Task: estimate the PBEsol result for FeRh3Al2 (P4/mmm).
Answer: bulk modulus B$_0$ 216 GPa

Task: estimate the PET-OMat-S (machine-learned potential) result for BaHfAu$_2$Ga$_2$ intermetallic (P$\bar{6}$m2).
Answer: bulk modulus B$_0$ 72 GPa

Task: estimate the PET-OMAD-S (machine-learned potential) result for CaYIrRh$_3$ intermetallic (R3m).
Answer: bulk modulus B$_0$ 159 GPa

Q: What does PBEsol give for CuCo$_2$Al$_3$ intermetallic (P4/mmm)?
A: The bulk modulus B$_0$ is 169 GPa.

Task: estimate the Hartree-Fock result for LiFeZr₂O₆ (R3, #146).
Answer: bulk modulus B$_0$ 155 GPa

Task: estimate the PBEsol result for Sc$_2$Mn$_3$Fe intermetallic (R$\bar{3}$m).
Answer: bulk modulus B$_0$ 171 GPa

Task: estimate the PET-OMAD-S (machine-learned potential) result for Pt$_2$Al$_3$ intermetallic (P$\bar{3}$m1).
Answer: bulk modulus B$_0$ 152 GPa

Q: What does SevenNet-l3i5 (machine-learned potential) give for Y2InO (R-3m)?
A: The bulk modulus B$_0$ is 100 GPa.

Task: estimate the PBEsol result for ordered BaScAgSe$_{0.5}$S$_{2.5}$ (Cm).
Answer: bulk modulus B$_0$ 65 GPa

Task: estimate the PBEsol result for WCo$_2$Ni intermetallic (P4/mmm).
Answer: bulk modulus B$_0$ 297 GPa

Q: What does PET-OMat-S (machine-learned potential) give for AlGaNP (P3m1)?
A: The bulk modulus B$_0$ is 98 GPa.

Q: What does PET-MAD-S 1.6 (machine-learned potential) give for Hg7Se3Te4 (R3m)?
A: The bulk modulus B$_0$ is 41 GPa.

Task: estimate the PBEsol result for LaPdCu4 (Cmmm).
Answer: bulk modulus B$_0$ 125 GPa

Task: estimate the HSE06 result for ordered Sc$_2$In$_{0.5}$Al$_{0.5}$ (P$\bar{6}$m2).
Answer: bulk modulus B$_0$ 73 GPa

Q: What does PBEsol give for vanadium aluminum carbide (V$_2$AlC) (R3m)?
A: The bulk modulus B$_0$ is 183 GPa.
As measured, V2AlC (MAX phase, P63/mmc) has a bulk modulus of 201 GPa.

Task: estimate the r²SCAN result for barium strontium arsenide (BaSr$_2$As$_2$) (P$\bar{3}$m1).
Answer: bulk modulus B$_0$ 32 GPa

Q: What does PBEsol give for CaMgTl2 (Fm-3m)?
A: The bulk modulus B$_0$ is 40 GPa.

Q: What does HSE06 give for LaScGa$_2$ intermetallic (P4/mmm)?
A: The bulk modulus B$_0$ is 67 GPa.

Q: What does PBEsol give for CaTlSbCl6 (P312)?
A: The bulk modulus B$_0$ is 16 GPa.

Q: What does MACE-MPA-0 (machine-learned potential) give for LaYCu$_2$Ga$_6$ intermetallic (Amm2)?
A: The bulk modulus B$_0$ is 76 GPa.

Task: estimate the MACE-MPA-0 (machine-learned potential) result for titanium copper carbide (Ti$_2$Cu$_2$C) (R$\bar{3}$m).
Answer: bulk modulus B$_0$ 132 GPa

Task: estimate the PET-MAD-S 1.6 (machine-learned potential) result for ordered Cs$_{0.5}$Rb$_{0.5}$CdSb (P4mm).
Answer: bulk modulus B$_0$ 19 GPa

Q: What does MACE-MPA-0 (machine-learned potential) give for Y$_3$Co$_2$Zn intermetallic (P4/mmm)?
A: The bulk modulus B$_0$ is 78 GPa.

Task: estimate the PBEsol result for NiV2O6 (C2/m).
Answer: bulk modulus B$_0$ 64 GPa